Calculated properties

Compound  Symmetry  Case  Theory  Remark  Result
BaSr2O3  P-3m1  start: r²SCAN  G0W0 from r2SCAN  -  least direct gap by G0W0 from r2SCAN 4.85 eV; excess of the least direct gap over the band gap by G0W0 from r2SCAN 0.00 eV
wurtsalt ZnZrN2 (11-20)  -  -  HSE06, as a correction to r2SCAN+rVV10  a learned potential puts a cut that couldn't be used 0.16 J/m² lower  ionisation energy by HSE06 4.65 eV; electron affinity by HSE06 at the most stable face 1.37 eV